Computed values

adsorbate-free Mo (110) facet, surface Mo atom (bonded to 10 Mo, and to O, C and Cu of the adsorbate; level with the adsorbate-free surface's top heavy atom) beside the adsorbed product of the step Cu(acac)2 → Cu(acac)* + acac*, surface coverage 0.89 nm⁻² by r²SCAN ΔSCF on r²SCAN+rVV10 geometries (remark: its lab check passed, but had no case like this; the product may have lower forms) => E_B(Mo 3d5/2) (E_F = 0, calibrated to one experimental line) 227.95 eV, Mo 3d5/2 chemical shift referenced to the substrate's own Mo 3d5/2 line 0.06 eV, Mo 3d5/2 initial-state shift vs. the substrate line 0.14 eV, final-state component of the Mo 3d5/2 CLS (referenced to the substrate line) -0.08 eV